Simulation summary

When the reaction HfCl4 → HfCl4 (which only trades Cl with the surface, and is left with no bond to it) on Cu(100), with half a layer of Cl in fourfold hollows (c(2×2)) (1.01 nm² cell, gas at 10 Pa) is calculated with transition-state theory on r2SCAN+rVV10 (remark: this method missed its lab check on sticking probabilities; a product has no bond to the surface, and might desorb), the log10(k_−1/s⁻¹) for the reverse step at 250 °C is 1.1.